[DFT (r2SCAN)] MoN in P63/mmc, dilute Cr solute (remark: it replaces Mo): solution energy at the solubility limit = 0.53 eV, relaxation volume ΔV_rel = -1.7 Å³ per solute atom, impurity moment μ_imp = 2.4 μ_B
[DFT (r2SCAN)] AlB2-type hafnium diboride, dilute Fe impurity (remark: it replaces Hf): solution energy at the solubility limit = 1.14 eV, relaxation volume ΔV_rel = -3.4 Å³ per solute atom, impurity moment μ_imp = 3.3 μ_B
[DFT (r2SCAN)] Mn7Pd9 in I4/mmm, dilute Sc solute (remark: it replaces Mn): solution energy at the solubility limit = 0.56 eV, relaxation volume ΔV_rel = 4.7 Å³ per solute atom
[DFT (r2SCAN)] Ti2AlO in P63/mmc, dilute Si solute (remark: it replaces Al): solution energy at the solubility limit = 0.52 eV, relaxation volume ΔV_rel = -3.7 Å³ per solute atom
[DFT (r2SCAN)] BaNi2Si in Pmmn, dilute Ga impurity (remark: it replaces Si): solution energy at the solubility limit = 0.03 eV, relaxation volume ΔV_rel = 3.5 Å³ per solute atom
[DFT (r2SCAN)] Ni3PdSi4 in P21/m, dilute Mg solute (remark: it replaces Si): solution energy at the solubility limit = 0.64 eV, relaxation volume ΔV_rel = 3.6 Å³ per solute atom
[DFT (r2SCAN)] BaIrP in P213, dilute Si solute (remark: it replaces P): solution energy at the solubility limit = 0.32 eV, relaxation volume ΔV_rel = 4.2 Å³ per solute atom
[DFT (r2SCAN)] Ti4GeSi3 in P21/m, dilute Co impurity (remark: it replaces Ge): solution energy at the solubility limit = 1.83 eV, relaxation volume ΔV_rel = -2.4 Å³ per solute atom, impurity moment μ_imp = 1.1 μ_B
[DFT (r2SCAN)] D024 TiPd3 in P63/mmc, dilute V solute (remark: it replaces Ti): solution energy at the solubility limit = -0.11 eV, relaxation volume ΔV_rel = 0.3 Å³ per solute atom, impurity moment μ_imp = 2.1 μ_B
[DFT (r2SCAN)] Pt5InP in P4/mmm, dilute Mn impurity (remark: it replaces In): solution energy at the solubility limit = -0.06 eV, relaxation volume ΔV_rel = -4.2 Å³ per solute atom, impurity moment μ_imp = 4.3 μ_B
[DFT (r2SCAN)] hexagonal ditantalum nitride in P-31m, dilute Fe impurity (remark: it replaces Ta): solution energy at the solubility limit = 1.61 eV, relaxation volume ΔV_rel = -2.7 Å³ per solute atom, impurity moment μ_imp = 3.0 μ_B
[DFT (r2SCAN)] LiTbGe in P-62m, dilute B solute on Ge's site: solution energy at the solubility limit = 1.40 eV, relaxation volume ΔV_rel = -13.2 Å³ per solute atom
[DFT (r2SCAN)] Ti2GeSi3 in Pmmn, dilute Ru impurity (remark: it replaces Si): solution energy at the solubility limit = 1.34 eV, relaxation volume ΔV_rel = 1.1 Å³ per solute atom
[DFT (r2SCAN)] ThRhGa in P-62m, dilute Si impurity (remark: it replaces Ga): solution energy at the solubility limit = 0.17 eV, relaxation volume ΔV_rel = -2.3 Å³ per solute atom
[DFT (r2SCAN)] Nb2CS MAX phase in P63/mmc, dilute Sn impurity (remark: it replaces S): solution energy at the solubility limit = 1.47 eV, relaxation volume ΔV_rel = 7.9 Å³ per solute atom
[DFT (r2SCAN)] FeAl6 in Cmcm, dilute Zr impurity (remark: it replaces Al): solution energy at the solubility limit = 1.33 eV, relaxation volume ΔV_rel = 8.3 Å³ per solute atom